First-principles data

* orthorhombic TaNbSb₂O₁₀ in Amm2: HSE06 lowest zone-center optical phonon frequency (negative if imaginary) 71.46 1/cm
* trigonal In₅GaN₅As in P3m1: r2SCAN lowest zone-center optical phonon frequency (negative if imaginary) 26.52 1/cm
* tetragonal SrCu₂O₂ in I4₁/amd, [001] axis strained uniaxially by +2%: r2SCAN+D4 lowest zone-center optical phonon frequency (negative if imaginary) 56.00 1/cm, average electronic part of the relative permittivity 5.572, n∞ (orientational average) 2.361, optical anisotropy Δn (ne − no) -0.094
* TaRhCo in P63/mmc, +3% biaxial strain in the (0001) plane: r2SCAN lowest zone-center optical phonon frequency (negative if imaginary) 72.49 1/cm